Simulation summary

| Formula | Case | Functional | Remark | Result |
|---|---|---|---|---|
| isolated Rb⁰–Pt⁰ atom pair | lowest electronic state found, relative to the separate atoms | scalar-relativistic PBE0 | not checked against measurements | interaction energy at a separation of 0.8 Å 625.0 eV; interaction energy at a separation of 0.9 Å 381.5 eV; interaction energy at a separation of 1 Å 234.9 eV |
| isolated neutral Li–Li atom pair | lowest electronic state found, relative to the separate atoms | scalar-relativistic ωB97M-V | not checked against measurements | interaction energy at a separation of 2 Å -0.412 eV; interaction energy at a separation of 2.2 Å -0.744 eV |
| an isolated pair of neutral Na and Sn atoms | lowest electronic state found, relative to the separate atoms | scalar-relativistic PBE0 | not checked against measurements | interaction energy at a separation of 0.25 Å 6104.5 eV; interaction energy at a separation of 0.3 Å 4032.2 eV; interaction energy at a separation of 0.35 Å 2813.5 eV; interaction energy at a separation of 0.4 Å 2011.3 eV; interaction energy at a separation of 0.45 Å 1450.9 eV; interaction energy at a separation of 0.5 Å 1064.1 eV |
| isolated Mn⁰–Br⁰ atom pair | lowest electronic state found, relative to the separate atoms | scalar-relativistic r2SCAN | not checked against measurements | interaction energy at a separation of 2 Å -2.519 eV |
| isolated Mo⁰–Te⁰ atom pair | lowest electronic state found, relative to the separate atoms | scalar-relativistic LDA | not checked against measurements | interaction energy at a separation of 1.4 Å 48.77 eV; interaction energy at a separation of 1.5 Å 31.45 eV; interaction energy at a separation of 1.6 Å 19.00 eV; interaction energy at a separation of 1.8 Å 5.183 eV; interaction energy at a separation of 2 Å -0.680 eV; interaction energy at a separation of 2.2 Å -3.054 eV |
| isolated S⁰–Ar⁰ atom pair | lowest electronic state found, relative to the separate atoms | scalar-relativistic ωB97M-V | not checked against measurements | interaction energy at a separation of 0.15 Å 10227.9 eV; interaction energy at a separation of 0.2 Å 5877.1 eV; interaction energy at a separation of 0.25 Å 3718.8 eV; interaction energy at a separation of 0.3 Å 2559.8 eV; interaction energy at a separation of 0.35 Å 1819.6 eV; interaction energy at a separation of 0.4 Å 1290.0 eV |
| isolated Mn⁰–Te⁰ atom pair | lowest electronic state found, relative to the separate atoms | scalar-relativistic MP2 | not checked against measurements; less sure, as one determinant describes the pair poorly | interaction energy at a separation of 1.4 Å 30.37 eV |
| isolated Ge⁰–Ba⁰ atom pair | lowest electronic state found, relative to the separate atoms | scalar-relativistic LDA | not checked against measurements | interaction energy at a separation of 1.3 Å 60.30 eV; interaction energy at a separation of 1.4 Å 40.42 eV; interaction energy at a separation of 1.5 Å 26.77 eV; interaction energy at a separation of 1.6 Å 17.41 eV; interaction energy at a separation of 1.8 Å 6.643 eV; interaction energy at a separation of 2 Å 1.667 eV |
| isolated I⁰–Tl⁰ atom pair | lowest electronic state found, relative to the separate atoms | scalar-relativistic ωB97M-V | not checked against measurements; lacks spin-orbit coupling, which matters here | interaction energy at a separation of 1.2 Å 154.8 eV; interaction energy at a separation of 1.3 Å 101.5 eV; interaction energy at a separation of 1.4 Å 67.21 eV; interaction energy at a separation of 1.5 Å 44.65 eV; interaction energy at a separation of 1.6 Å 29.51 eV; interaction energy at a separation of 1.8 Å 12.04 eV |
| an isolated pair of neutral He and Tc atoms | lowest electronic state found, relative to the separate atoms | scalar-relativistic Hartree-Fock | not checked against measurements | interaction energy at a separation of 0.07 Å 10164.1 eV; interaction energy at a separation of 0.1 Å 5928.0 eV; interaction energy at a separation of 0.125 Å 4099.2 eV; interaction energy at a separation of 0.15 Å 2970.0 eV; interaction energy at a separation of 0.2 Å 1736.0 eV; interaction energy at a separation of 0.25 Å 1129.0 eV |
| isolated Cl⁰–Br⁰ atom pair | lowest electronic state found, relative to the separate atoms | scalar-relativistic ωB97M-V | not checked against measurements | interaction energy at a separation of 0.2 Å 11018.5 eV; interaction energy at a separation of 0.25 Å 6753.2 eV; interaction energy at a separation of 0.3 Å 4384.9 eV; interaction energy at a separation of 0.35 Å 3008.0 eV; interaction energy at a separation of 0.4 Å 2163.7 eV; interaction energy at a separation of 0.45 Å 1597.1 eV |
| an isolated pair of neutral Ne and Pd atoms | lowest electronic state found, relative to the separate atoms | scalar-relativistic ωB97M-V | not checked against measurements | interaction energy at a separation of 0.5 Å 909.3 eV; interaction energy at a separation of 0.6 Å 502.3 eV; interaction energy at a separation of 0.7 Å 294.6 eV; interaction energy at a separation of 0.8 Å 181.3 eV; interaction energy at a separation of 0.9 Å 114.7 eV; interaction energy at a separation of 1 Å 73.02 eV |